DFT results

Within HSE06, a phosphorus substitutional on antimony in orthorhombic diantimony triselenide (Pnma) (on the 4c site with 6 Se neighbours at a mean 2.95 Å) (remark: a charge may not be stable) is found to have a (2−/0) CTL above the VBM of 1.31 eV and a (2−/0) CTL below the CBM of 0.15 eV. Boron in an interstitial position in α-gallium sesquioxide was studied in DD-RSH-CAM, where its shortest B–O separation, defect charge +3 equals 1.38 Å and its shortest B–O separation, defect charge +1 equals 1.51 Å. A magnesium substitutional on carbon in 4H-carborundum (4H polytype, quasi-cubic (k) C site, charge +4, Mg relaxed off the site, like an interstitial beside a vacancy, no free-carrier scattering, 1e20 defects/cm³, averaged over directions) was studied in HSE06 (partly with r2SCAN force constants) + T-matrix and Boltzmann transport (remark: the same calculation in r2SCAN missed its lab check on dopants that give free carriers; the defect's scattering is probably a little low; from a small supercell, whose images affect the defect strongly; rough, as an atom is too loosely held to be harmonic), where its suppression of the phonon thermal conductivity at 300 K equals 71 % and its 300 K thermal resistivity rise due to defects equals 5.2 m K/kW. Within LAK on r2SCAN geometries, a Zn atom (neighbours O at 1.95, 1.99, 2.09, 2.13 and 2.43 Å; nearest metal Zn at 2.95 Å; 2.4 Å from the defect) at interstitial H (charge 0; as H on metal; nearest metals Zn at 1.8 Å, Zn at 2.4 Å, Ga at 2.7 Å, Ga at 2.8 Å and In at 3.3 Å) in amorphous In-Ga-Zn oxide (In:Ga:Zn = 1:3:6) (remark: a learned potential made the glass; the structure isn't a minimum in HSE06; this form is never the stable one in HSE06) is found to have a s-projected atomic spin population (PAW sphere) of -0.003 electrons, an atomic p spin population (PAW sphere) of -0.002 electrons and a nd↑ − nd↓ in the atom's PAW sphere of 0.004 electrons. Within r2SCAN+rVV10, the band of the rock of CH3 bonded to Si (mixed with the rock of CH3 bonded to Al and Si; the 2nd highest in wavenumber of 3 such; 2 modes per cell) at the reacting site after the step SiMe3(NMe2) → SiMe3* + NMe2* on bare AlN(10-10) (0.9 nm² cell) (remark: the product may have lower forms) is found to have a portion of the band attributable to the stated motion of 54 %. A surface Ru atom (bonded to O and 9 Ru, and to Ru of the adsorbate; 1.1 Å below the adsorbate-free surface's top heavy atom) beside the adsorbed product of the step RuCp2 → Ru(C5H5)* + C5H5* on Ru(0001)-p(2×2)-O (θ = 1/4, hcp sites) (coverage 0.99 per nm²) was studied in RPBE ΔSCF on r2SCAN+rVV10 geometries (remark: its lab check passed, but had no case like this; the product may have lower forms), where its Ru 3d5/2 core-level binding energy (CLBE, Fermi-level reference, aligned to one measured peak) equals 280.09 eV and its Ru 3d5/2 core-level shift with respect to the substrate line equals 0.10 eV. A gold substitutional on indium in c-diindium trioxide (S6-symmetric In site, charge +2, no free-carrier scattering, 1e20 defects/cm³, 300 K, relaxation-time approximation) was studied in PBEsol (partly with r2SCAN force constants) + T-matrix and Boltzmann transport (remark: the same calculation in r2SCAN missed its lab check on dopants that give free carriers; the defect's scattering is probably a little low), where its upper cutoff frequency for 50% of the cumulative phonon thermal conductivity equals 1.4 THz and its MFP below which phonons contribute 50% of the lattice thermal conductivity equals 120 nm. the carbon-depositing step CCHCHCCHO* → CHCHCCHO* + C* on the (111) face of iridium was studied in r2SCAN+rVV10//rev-vdW-DF2 (remark: the same calculation in rev-vdW-DF2 missed its lab check), where its reaction barrier measured from the adsorbed reactant equals 1.27 eV. Within RPBE//rev-vdW-DF2, the dissociation of adsorbed CH3CCH into adsorbed CH3C and CH on the Si-terminated Mo3Si(110) surface is found to have a reaction barrier measured from the adsorbed reactant of 1.14 eV and a transition-state energy relative to the gas-phase reactant of -0.24 eV. Within r2SCAN, an O atom (neighbours Ga at 1.90 Å (which has 3 O), Ga at 1.94 Å (4 O), Zn at 2.12 Å (3 O), In at 2.27 Å (6 O); 2.58 Å from the defect) at an O vacancy holding two H (charge 0; as two H on metals; the missing O was bonded to 2 Ga and 1 Zn; nearest metals Ga at 1.7 Å, Ga at 1.9 Å, Zn at 2.0 Å, Zn at 3.8 Å and In at 3.9 Å) in amorphous InGaZnO4 (remark: not checked against measurements; a learned potential made the glass; with the core hole its sign may differ) is found to have an O 1s binding energy shift without final-state effects, relative to the O average in the defect-free film of 0.64 eV and an O 1s BE shift (initial state only, same atom, defective minus pristine) of 0.31 eV. The reaction N-H* + MoCl5 → N-MoCl4* + HCl at a full inhibitor layer of butanoic acid (bound by nPrCOOH + NH2* → C4H7O2* + NH3; 4.3 per nm²) on amorphous Si3N4 film surface with NH2 and NH site densities of 4.3 and 4.3 nm⁻², respectively (1.16 nm² cell, gas at 10 Pa) was studied in transition-state theory on optB88-vdW//r2SCAN+rVV10 (remark: not checked against measurements; from a constrained structure, not a true saddle; its edge-sharing tetrahedra may be unusually reactive; one patch of a glass that a learned potential made; the slab has a lower form; with estimated vibrations), where its log10 γ (γ = reaction probability per collision) at 400 °C equals -14.8. Within r2SCAN + dilute-defect thermodynamics, Al vacancy in Al3Ti (I4/mmm) (the 2b Al site, D022 structure) (remark: not checked against measurements) is found to have an effective defect formation energy in the stoichiometric compound at low temperature of 2.34 eV.